First-principles data

- CdAu2GeS4 [No. 31], on the lattice of Ag2CdGeS4: HSE (remark: doubtful) imaginary part of the refractive index at 589 nm 0.000
- AlIn4P4Sb [No. 44], at 1 GPa: HSE (remark: doubtful) imaginary part of the refractive index at 589 nm 0.249
- TiMo2Se3Te3 [No. 156], on the lattice of Zr2TiSe3Te3: r2SCAN+rVV10 (remark: doubtful) imaginary part of the refractive index at 589 nm 1.308
- SnAg [No. 65]: r²SCAN (remark: doubtful) imaginary part of the refractive index at 589 nm 4.540
- MgHg3CdSe5 [No. 44], at 3 GPa: r²SCAN (remark: doubtful) imaginary part of the refractive index at 589 nm 0.478
- Ti2NbMoS8 [Pmm2]: rev-vdW-DF2 (remark: doubtful) imaginary part of the refractive index at 589 nm 0.936
- TaV2Ge2 [P4/mbm], +2% uniaxial strain along [100]: GGA-PBEsol (remark: doubtful: two programs disagree under PBEsol) imaginary part of the refractive index at 589 nm 3.189
- Cu3Fe2Ge [No. 194]: r²SCAN (remark: doubtful: two programs disagree under PBEsol) imaginary part of the refractive index at 589 nm 3.558
- As4Se2S3 [No. 15], -1.2% uniaxial strain along [100]: MGGAC (remark: doubtful) imaginary part of the refractive index at 589 nm 0.327
- VHf5C6 [No. 12]: r²SCAN (remark: doubtful: two programs disagree under PBEsol) imaginary part of the refractive index at 589 nm 2.260, imaginary part of the refractive index at 193 nm 1.949
- ReCaF6 [No. 148], -0.8% uniaxial strain along [0001]: HSE imaginary part of the refractive index at 589 nm 0.000
- Pb4SSe2Te [No. 22]: GGA-PBEsol (remark: doubtful) imaginary part of the refractive index at 589 nm 3.811
- NbBiO4 [No. 15]: LAK imaginary part of the refractive index at 589 nm 0.000
- FeAs [I41md]: GGA-PBEsol (remark: doubtful: two programs disagree under PBEsol) imaginary part of the refractive index at 589 nm 2.629
- LuYN2 [No. 164]: GGA-PBEsol (remark: doubtful) imaginary part of the refractive index at 589 nm 1.070
- CdPb3Se4 [No. 139]: r²SCAN (remark: doubtful: two programs disagree under PBEsol) imaginary part of the refractive index at 589 nm 1.526
- GdGaO3 [Pm-3m]: HSE imaginary part of the refractive index at 589 nm 0.000
- MoSnTi2S8 [No. 25]: r2SCAN+rVV10 (remark: doubtful) imaginary part of the refractive index at 589 nm 1.374
- Cd3HgS3Se [P4/mmm]: LAK (remark: doubtful) imaginary part of the refractive index at 589 nm 0.263
- Sc4FePt [P4/mmm]: GGA-PBEsol (remark: doubtful) imaginary part of the refractive index at 589 nm 2.701
- CuF3 [C2/m], +4.5% shear strain between [010] and [001]: SOGGA11-X imaginary part of the refractive index at 589 nm 0.000
- CdHg3S2Se2 [No. 35]: GGA-PBEsol (remark: doubtful: two programs disagree under PBEsol) imaginary part of the refractive index at 589 nm 0.942
- SnCdSSe [P2/m]: r²SCAN (remark: doubtful) imaginary part of the refractive index at 589 nm 2.347
- In2MoWN6 [R3]: GGA-PBEsol (remark: doubtful: two programs disagree under PBEsol) imaginary part of the refractive index at 589 nm 1.115